DFT results

| crystal | space group | functional | remark | result |
|---|---|---|---|---|
| ScPdAs | F-43m | r2SCAN meta-GGA | - | volume 19 Å³ per atom |
| ScAsS (110) surface | P4/nmm | r2SCAN+rVV10 | - | surface energy 0.8 J/m² |
| GaTi4Hf2CsSi9Te2 | P-4m2 | r2SCAN meta-GGA | - | bulk modulus 93 GPa |
| AlAuCd2S4 (101) surface | I-42m | r2SCAN meta-GGA | may be polar | surface energy 0.5 J/m² |
| HfBa2O4 | I4/mmm | DD-RSH-CAM with spin-orbit coupling | - | theoretical band gap 6.1 eV |
| ZnCs3Br5 | I4/mcm | r2SCAN meta-GGA | - | net moment 0.0 μB per atom |
| Sn2Nb2O7 | P2/c | r2SCAN meta-GGA | - | volume 16 Å³ per atom |
| AlBeZnLiS4 | Pc | r2SCAN meta-GGA | - | electronic permittivity by r2SCAN 4.62 |